KLa9Si6O26 (P3)
functional: DFT (r2SCAN)
mean Bader charge (K): 0.84 e
mean Bader charge (La): 2.23 e
mean Bader charge (Si): 3.30 e
mean Bader charge (O): -1.56 e

SrMg2MnH8 (P-3m1)
functional: DFT (r2SCAN)
hole mass (in the ab plane): 2.7 m_e

Cd2Zn2TeSe3 (C2)
functional: r2SCAN+rVV10
electron mass (at 31° from the normal to the ab plane): 0.11 m_e
electron mass (along b): 0.12 m_e
electron mass (at 31° from a): 0.12 m_e

Rb2MgPa2Te6 (C2/m)
functional: r2SCAN+rVV10
volume: 40 Å³/atom